Calculated properties

Compound	Symmetry	System	Theory	Result
TaNbAuC	R3m	197Au Mössbauer spectrum	r2SCAN	quadrupole splitting (Au) -4.09 mm/s; field gradient Vzz (Au) -38.6 ×10²¹ V/m²; field gradient's asymmetry (Au) 0.00
TaVRhIr	I-4m2	193Ir Mössbauer spectrum	r2SCAN	quadrupole splitting (Ir) 0.19 mm/s; field gradient Vzz (Ir) 1.15 ×10²¹ V/m²; field gradient's asymmetry (Ir) 0.62